Calculated properties

crystal & symmetry & case & functional & remark & result \\
\hline
CF3COOH adsorbed on β-Si3N4(0001) with 6.0 F and 6.0 NH per nm² & - & coverage 0.67 per nm², intact & ωB97M-V//r2SCAN+rVV10 & not checked against measurements & adsorption energy (negative if bound) -0.63 eV \\
decomposition of adsorbed CHCCHCC to adsorbed CCHCC and adsorbed CH on the Ru(0001) surface & - & - & optB88-vdW//rev-vdW-DF2 & not checked against measurements & ΔE_rxn (species adsorbed separately) 0.07 eV \\
monoclinic ZrO₂(-111), hydroxylated (4.5 bridging OH per nm²) & - & reaction butanal → butanal* (bound by its C and its O), 1.33 nm² surface unit cell & r2SCAN+rVV10 & - & dTS(C–O) of the bond formed in the reaction 1.89 Å; dTS(O–Zr) of the bond formed in the reaction 2.26 Å; lower bound for the imaginary normal-mode frequency of the first-order saddle point 127 1/cm \\
the gas-phase reaction Ru(CO)4(NH3) → Ru(CO)4 + NH3 & - & - & a collision-limit estimate on PBE0-D3(BJ) & not checked against measurements & log10 of the upper-bound first-order rate constant (s⁻¹) in the high-pressure limit at 200 °C 7.6; log10 of the upper-bound first-order rate constant (s⁻¹) in the high-pressure limit at 300 °C 9.4; log10 of the upper-bound first-order rate constant (s⁻¹) in the high-pressure limit at 400 °C 10.6 \\
amorphous oxide of In and Zn in the atomic ratio 1:1 & - & O atom (bonded to 3 In and 1 Zn at 2.13 to 2.24 Å), melt-quench model no. 3, without defects & HSE06 on r2SCAN geometries & such values missed their lab check; a learned potential made the glass & ¹⁷O quadrupolar coupling constant C_Q -2.01 MHz \\
Ag & Fm-3m & substitutional Si on the Ag site at the maximum of the generalized stacking fault energy (GSFE) curve for 1/6[11-2] slip on the (111) plane & DFT-r2SCAN & - & Bader charge of Si at the site nearest the fault plane 0.00 e; dNN(Si), site closest to fault plane 2.782 Å; net atomic charge of Si from Bader analysis, far from the fault -0.01 e; shortest bond length of Si in the bulk-like region away from the fault 2.874 Å; relaxation volume far from the fault -2.6 Å³ \\
bare copper(111) & - & reaction MoO2Cl2 → MoO2Cl* + Cl* at a full inhibitor layer of 3-hexyne (bound by hexyne → C6H9* + ½ H2; 2.7 per nm²), lateral cell area 1.48 nm², under 10 Pa of gas & transition-state theory on rev-vdW-DF2//r2SCAN+rVV10 & not checked against measurements; the product can fall back, so it assumes a further step that takes 1 s; with estimated vibrations & log10(r_net / s⁻¹) per site at 250 °C, competing reactions neglected -6.1; log10(r_net / s⁻¹) per site at 400 °C, competing reactions neglected -7.6; log10(r_net / s⁻¹) per site at 550 °C, competing reactions neglected -8.5 \\
niobium–tungsten neutral-atom pair in isolation & - & lowest electronic state found, head-on collision, vs. center-of-mass energy & scalar-relativistic CCSD(T) & not checked against measurements & distance of closest approach at 300 eV 0.935 Å; distance of closest approach at 1000 eV 0.706 Å; distance of closest approach at 3000 eV 0.520 Å \\